Computed values

Formula & Space group & Method & Bulk modulus [GPa] \\
\hline
kotoite-type Mn$_3$(BO$_3$)$_2$ & - & r2SCAN & 134 \\
LiSr$_3$Tl & Cmcm & PBEsol & 19 \\
Sc6Mg2N & Fm-3m & r2SCAN & 65 \\
Nb$_2$Ru$_5$SiB$_2$ & P4/mbm & r2SCAN & 297 \\